{"compound": "KNbSiO5", "space_group": "C2/c, #15", "method": "DFT-r2SCAN", "distance to the convex hull [meV atom⁻¹]": 62, "atomisation energy per atom [eV per atom]": 6.10, "calculated density [g/cc]": 3.81}
{"compound": "EuMnSbF", "space_group": "P4/nmm, #129", "method": "r2SCAN shifted to the HSE06 gap", "zero-frequency electronic refractive index": 2.95, "high-frequency relative permittivity": 8.71, "refractive index at 589 nm": 2.89, "static electronic birefringence": 0.163, "optical birefringence at 589 nm": 0.240, "direct absorption edge (α = 1 μm⁻¹) [eV]": 1.39}
{"compound": "Rb5Li6B11O22", "space_group": "C2, #5", "method": "DFT-r2SCAN", "single-crystal elastic constant C46 [GPa]": 8.8}
{"compound": "TmPt2", "space_group": "Fd-3m, #227", "method": "DFT-r2SCAN", "average Tm Bader charge [e]": 1.69, "average Pt Bader charge [e]": -0.85}
{"compound": "KCo2SbCl8", "space_group": "R-3", "method": "r2SCAN+U+rVV10", "magnitude of the spin contribution to the cobalt magnetic moment in the presence of SOC [μB]": 2.54}
{"compound": "Ca3Ni8Cu", "space_group": "R-3m, #166", "method": "DFT-r2SCAN", "logarithmic volume derivative of the magnetic moment": 1.56, "bulk modulus under hydrostatic loading [GPa]": 111}
{"compound": "chalcopyrite copper aluminum disulfide", "experiment": "bulk modulus 94 GPa (chalcopyrite)", "method": "DFT-r2SCAN", "bulk modulus under hydrostatic loading [GPa]": 88.3}
{"compound": "Y5Ga2Sb", "space_group": "I4/mcm, #140", "method": "DFT-r2SCAN", "volume-normalized absorption cross section of a small nanosphere in water (400–700 nm) [μm²/μm³]": 20, "volume-normalized absorption cross section of a small nanosphere in water (700–1350 nm) [μm²/μm³]": 5.7}